Calculated properties

1. AuCa (space group Cmcm): r2SCAN+rVV10 volume per atom 24.8 Å3/atom
2. Bi₆O₁₂V (space group R3̄): DFT-r2SCAN bulk modulus B 86 GPa
3. GeSb₃Zr₅(112̄2) surface (space group P6₃/mcm): DFT-r2SCAN surface energy per unit area 1.24 J/m²
4. IrNd₃ (space group Pnma): DFT-r2SCAN density ρ 8.69 g/cm³, E_hull (compound itself excluded from the hull) 2 meV/atom, DOS(EF) 1.00 per eV per atom